DFT-PBEsol run on chlorine diffusion along the CSL heterointerface of Cu(111) and β-phase Si3N4(0001), coincidence-site match of 9:1 surface cells, θ = 0°, Si3N4 strain -0.3%, -0.3% (remark: the same calculation in r2SCAN missed its lab check; an idealized interface) finished: segregation energy from its most stable site in bulk Cu (negative if bound) = -1.40 eV
DFT (r2SCAN) run on GB diffusion of Zr in the Σ5 (210)[001] symmetric tilt GB of fcc Cu (remark: this method missed its lab check) finished: segregation energy from its most stable site in bulk Cu (negative if bound) = -1.50 eV
DFT-PBEsol run on O diffusion along the coincidence interface of Cu(001) with TiN(001), matched at 13:9 surface cells, rotated by 33.7°, TiN strained by 1.5% and 1.5% (remark: the same calculation in r2SCAN missed its lab check; an idealized interface) finished: segregation energy from its most stable site in bulk Cu (negative if bound) = -2.00 eV